Compound & Case & Theory & Formation energy ΔE$_{f}$ with the Fermi level at the center of the bandgap [eV] \\
\hline
NASICON-type NaHf$_{2}$(AsO$_{4}$)$_{3}$ & H interstitial (H$_{\mathrm{i}}$), at the allowed chemical potentials that minimize its formation energy & r2SCAN with HSE06 band edges & 0.97 \\